Simulation summary

Crystal, Symmetry, System, measured, Method, Remark, Result
BaPdP, "P2₁3, No. 198", "sulfur at the phosphorus position (S_P), site fraction 1/16", -, HSE03, -, DOS within ~0.4 eV of E_F 0.363 states/eV per atom
WSi₅C₆, "Pmm2, No. 25", "neutral tungsten vacancy (V_W), periodic cell with 48 atoms", -, r²SCAN+SOC, -, DOS within ~0.4 eV of E_F 0.173 states/eV per atom
CrCo₂Zn₂, "I4/mmm, No. 139", "neutral hydrogen interstitial defect (Hᵢ), periodic cell with 25 atoms", -, DFT-r2SCAN, -, DOS within ~0.4 eV of E_F 0.648 states/eV per atom
Au2Ag4InSn3, Amm2, -, -, DFT-HSE06, -, DOS within ~0.4 eV of E_F 0.323 states/eV per atom
MgNi₂AsO₆, "R3, No. 146", "neutral magnesium self-interstitial (Mgᵢ), periodic cell with 40 atoms", -, DFT (LDA), doubtful, DOS within ~0.4 eV of E_F 0.305 states/eV per atom; DOS spin polarization near E_F 18.21 %; total spin magnetic moment of the cell 10.05 μB; maximum local spin moment 1.289 μB
HfTi₂V₂N₅, "I4/mmm, No. 139", "tungsten at the hafnium position (W_Hf), site fraction 1/5", -, rev-vdW-DF2, "doubtful: the cells may differ in a second way, such as a distortion that only some of them made, so their differences needn't come from the stated change", DOS within ~0.4 eV of E_F 0.465 states/eV per atom
Rh₂AsSb, "P2₁/c, No. 14", "bismuth at the arsenic position (Bi_As), doped with 12.5% bismuth", -, r²SCAN+SOC, -, DOS within ~0.4 eV of E_F 0.444 states/eV per atom
Fe2CoGe, F-43m, "Mo substituting for Co, 1 in 8", -, DFT-r2SCAN, -, DOS within ~0.4 eV of E_F 0.631 states/eV per atom; DOS spin polarization near E_F -28.55 %; total spin magnetic moment of the cell 46.29 μB; maximum local spin moment 2.922 μB
Ti₂NbMo₃, "C2, No. 5", -, -, DFT-PBEsol, -, DOS within ~0.4 eV of E_F 0.952 states/eV per atom
Ba₃Sc₂HfO₉, "P3̄m1, No. 164", -, -, GAM, -, DOS within ~0.4 eV of E_F 0.850 states/eV per atom
V₂Te₃, -, "bismuth at the tellurium position (Bi_Te) (site 1 of 3) in a sheet, doped with 16.7% bismuth", -, r²SCAN+SOC, -, DOS within ~0.4 eV of E_F 0.521 states/eV per atom
HfRuPtSi₂, "I4̄m2, No. 119", -, -, DFT-r2SCAN, -, DOS within ~0.4 eV of E_F 0.344 states/eV per atom
SrFe2PAs, I4mm, "neutral Fe vacancy, 25-atom cell", -, DFT-HSE06, -, DOS within ~0.4 eV of E_F 0.419 states/eV per atom
Ta₂NbN₃, "P6₃/mmc, No. 194", "neutral boron interstitial defect (Bᵢ), periodic cell with 48 atoms", -, SCAN, -, DOS within ~0.4 eV of E_F 0.288 states/eV per atom
B1 NpSb, -, -, "ordered moment = 2.5 μB (NaCl type, for Np)", DFT-PBEsol, -, DOS within ~0.4 eV of E_F 3.517 states/eV per atom; DOS spin polarization near E_F 94.79 %; maximum local spin moment 3.603 μB
Y₃Au₂Al₃, "P6̄2m, No. 189", "platinum at the gold position (Pt_Au), doped with 25% platinum", -, DFT (LDA), -, DOS within ~0.4 eV of E_F 0.682 states/eV per atom